DFT results

compound  symmetry  case  functional  remark  result  experiment
orthorhombic K2PdS2(010) slab  Cmc2_1  d_slab = 22.9 Å  r²SCAN+SOC  -  electron affinity 2.8 eV  -
rhombohedral Fe(0001) slab  R-3m  d_slab = 13.5 Å  PBEsol  -  density of states within about 0.2 eV of the Fermi level 1.383 states/eV per atom  -
tetragonal La5PtZn4(101) slab  P4/mmm  d_slab = 14.5 Å  vdW-DF2  doubtful: it includes the strain energy of another functional's geometry  surface energy 0.9 J/m2  -
orthorhombic W2C  Pbcn  Cr_W, 1 of 16 replaced  PBEsol  -  substitution energy 0.0 eV  -
tetragonal Nb3Ru4Cu(100) slab  I4/mmm  d_slab = 8.8 Å  PBEsol  -  surface energy 2.6 J/m2  -
monoclinic FeRu5Sn6  C2/m  -  PET-OMat-S (machine-learned potential)  -  volume 20 Å³/atom  -
monoclinic As2S5  C2/c  Se_S (site 2 of 3), doped with 10% selenium  evGW0@r²SCAN  -  calculated widest gap near the Fermi level 2.370 eV; calculated gap between filled and empty levels 2.370 eV  undoped As2S5 (amorphous): optical gap 2.2 eV (optical absorption edge)
tetragonal Ca2AgAl7  P4mm  neutral Ca_Al (site 1 of 5), 40-atom host supercell, chemical potentials taken from the elemental phases  HSE06  doubtful: it includes the strain energy of another functional's geometry  formation energy 2.3 eV  -
hexagonal TiNbSi  P-62m  -  r2SCAN  -  formation energy -0.7 eV/atom  -
hexagonal Ti4BiN2S  P-6m2  Zr_Ti (site 1 of 2), 1 of 16 replaced  AM05  doubtful: it includes the strain energy of another functional's geometry  substitution energy 0.1 eV  -
hexagonal Sr3RhN3  P6_3/m  neutral Sr_i, 28-atom host supercell, chemical potentials taken from the elemental phases  r²SCAN+SOC  -  formation energy 1.6 eV  -
orthorhombic CaAgSb(010) slab  Pnma  d_slab = 9.1 Å  PBEsol  -  mean distance to the nearest neighbour 2.840 Å; distance between the film's outermost nuclei 7.180 Å; shortest distance between two atoms 2.739 Å  -
Zr4Co7Ge6  Im-3m  Ga substituting for Co (6-fold site), 1 in 14  HSE06  -  density of states within about 0.4 eV of the Fermi level 0.511 states/eV per atom  -
monoclinic Sn4PtS3Se7  Cm  two-dimensional crystal, 2-layer  r2SCAN  doubtful  electron effective mass 0.66 m_e  -
orthorhombic Ba3Sn2O7  Cmmm  Cl_O (site 4 of 4), 1 of 14 replaced  PBEsol  -  substitution energy 0.7 eV  -
tetragonal Pd6CuGa  P4/mmm  neutral N_i, supercell size: 32 atoms  SOGGA  doubtful: the cells may differ in a second way, such as a distortion that only some of them made, so their differences needn't come from the stated change  density of states within about 0.4 eV of the Fermi level 0.882 states/eV per atom  -
tetragonal PdTeI  P4_2/mmc  S_Te, 1 of 8 replaced  optPBE-vdW  doubtful  density of states within about 0.4 eV of the Fermi level 0.506 states/eV per atom  -
TiAu5Zn4  P4/mmm  -  MACE-MPA-0 (machine-learned potential)  -  volume 16 Å³/atom  -
orthorhombic ScTe2  Immm  -  BEEF-vdW  -  density of states within about 0.2 eV of the Fermi level 0.347 states/eV per atom  -
tetragonal RuCo2NiAl4  P4/mmm  neutral N_i, 32-atom host supercell, chemical potentials taken from the elemental phases  PET-OMat-S (machine-learned potential)  -  formation energy 1.4 eV  -
tetragonal Mn3NiSn8  P422  -  r2SCAN  not the ground state  volume 21 Å³/atom  -
tetragonal CaRhNiSi2  I-4m2  -  MACE-MPA-0 (machine-learned potential)  -  shear modulus (Hill average) 48.75 GPa; Young's modulus (Hill average) 124.7 GPa; elastic constant C11 156.0 GPa; elastic constant C12 55.12 GPa; elastic constant C13 68.75 GPa; elastic constant C33 147.8 GPa  -
Ta9Nb2  C2/m  (001) surface, 10.9 Å film  v2-sregTM  -  work function 3.8 eV  -
monoclinic Hf2TiS2Se4  C2/m  two-dimensional crystal, 1 monolayer  rVV10  -  formation energy -1.2 eV/atom  -